According to HSE06, monoclinic Ba6NO3F2 (010) (C2/m) (17.6 Å thin film) (remark: doubtful: it includes the strain energy of another functional's geometry) has a surface formation energy of 0.32 J m⁻².

According to r2SCAN+rVV10, Ru_Ge in pyrochlore In2Ge2O7 (1 in every 8 substituted) (remark: doubtful: it includes the strain energy of another functional's geometry) has a substitution energy of 2.48 eV.

At the SG4 level, a neutral C vacancy (next to 3 Hf and 3 Mo) in Hf4MoC3N2 (R-3m) (30-atom cell) shows a mean density of states in a window of roughly ±0.4 eV centred on EF of 0.265 states/eV per atom.

According to PET-OMat-S (machine-learned potential), hexagonal Ta2WN3 (P-6m2) has a volume per atom of 10.8 Å³/atom.